Computed values

MoWSi3C5 [R3m], P substitutional on C (PC) (next to 1 Mo and 3 Si), 1 in 20; DFT-r2SCAN; energy of substitution: 0.49 eV
LaCuO3 [R-3c], Co substituting for Cu, 1 in 8; DFT-r2SCAN (remark: doubtful: the cells may be in different spin or electronic states, so their differences needn't come from the stated change); energy of substitution: -2.21 eV
MgHOF [Pnma], Se substitutional on O (SeO), 1 in 8; SevenNet-0 (machine-learned potential); energy of substitution: 4.51 eV
Cu3CoY4 [Pmm2], Mn substitutional on Co (MnCo), 1 in 4; r²SCAN+rVV10 (remark: doubtful: it includes the strain energy of another functional's geometry); energy of substitution: -0.28 eV
Al3GaN2P2 [P3m1], In substitutional on Ga (InGa), 1 in 4; PET-MAD-S 1.6 (machine-learned potential); energy of substitution: 0.49 eV
NaFr2AsBr6 [Fm-3m], Ti substitutional on As (TiAs), 1 in 4; DFT-HSE06 (remark: doubtful: it includes the strain energy of another functional's geometry); energy of substitution: -4.38 eV
ordered PdIn0.5Ga0.5 [P4/mmm], Sn substitutional on In (SnIn), 1 in 8; DFT-r2SCAN; energy of substitution: 0.48 eV
CuAu-I-type MnPt, Mg substitutional on Mn (MgMn), 1 in 16; DFT-r2SCAN; energy of substitution: -0.23 eV
davemaoite (CaSiO3) [Pm-3m], Ta substitutional on Ca (TaCa), 1 in 8; N12 (remark: doubtful: the cell's symmetry or starting geometry may have kept it from a lower structure); energy of substitution: 9.89 eV
Si3GeSn2 [P3m1], Pb substitutional on Si (PbSi) (site 5 of 6), 1 in 18; optB86b-vdW (remark: doubtful: it includes the strain energy of another functional's geometry); energy of substitution: 0.95 eV
CuAlTe2 [I-42d], Ga substituting for Cu, 1 in 10; DFT-r2SCAN; energy of substitution: 1.47 eV
Sr4SbTe3 [Pm-3m], Bi substitutional on Sb (BiSb), 1 in 4; DFT-r2SCAN; energy of substitution: 0.26 eV